Formula & Symmetry & Case & Theory & Remark & Result \\
\hline
SrGa(BO$_{3}$)F$_{2}$ & P$\bar{6}$2c & - & an optimally tuned hybrid with spin-orbit coupling & - & calculated E$_{gap}$ 9.0 eV \\
Al$_{2}$Ti$_{7}$O$_{15}$ & C2/m & - & Meep, on r2SCAN & - & polarization extinction ratio (PER) of the wire grid at 248 nm 26.2 dB; WGP transmittance at 248 nm 48 % \\
Bi$_{4}$As$_{2}$S$_{3}$ & P$\bar{3}$m1 & - & HSE06 & without spin-orbit coupling & calculated E$_{gap}$ 0.0 eV \\
RbAgHfSe$_{3}$ & Cmcm & - & r2SCAN+rVV10 & - & volume 26 Å^3/atom \\
CrTi$_{2}$O$_{5}$ & P$\bar{1}$ & temperature: 600, mass of: Ti, mass: 125.0 & Boltzmann equation in r2SCAN+U, with Ti's mass set to 125 & without scattering by spins & r2SCAN+U Boltzmann-transport lattice thermal conductivity κ$_{lat}$ at 600 K, averaged over x, y and z, with the mass of one element artificially changed 5.37 W m-1 K-1; largest principal value of the r2SCAN+U BTE lattice thermal conductivity tensor at 600 K after mass substitution on one element 5.56 W m-1 K-1; lattice thermal conductivity along the least conductive direction at 600 K (BTE, r2SCAN+U, atomic mass of one element modified) 5.08 W m-1 K-1; ratio of highest to lowest directional lattice thermal conductivity at 600 K from the Boltzmann transport equation with r2SCAN+U and a modified atomic mass for one element 1.09; isotopically pure κ$_{lat}$ at 600 K (orientational average, phonon BTE, r²SCAN+U, mass substitution on one element) 5.40 W m-1 K-1; lattice thermal conductivity along the a axis at 600 K from the Boltzmann transport equation using r²SCAN+U, with the mass of one element altered 5.25 W m-1 K-1 \\
Sc$_{3}$Sb$_{2}$S & P$\bar{3}$m1 & - & r2SCAN & - & bulk modulus B$_{0}$ 78 GPa \\
Ag2HgGeSeS3 & Cm & (110) surface & r2SCAN & - & surface energy per unit area 0.3 J/m2 \\
Ti$_{2}$VO$_{4}$ & C2/m & - & r2SCAN+U, at 300 K with vibrations & - & V(300 K) from r2SCAN+U including phonons 11.28 Å^3/atom \\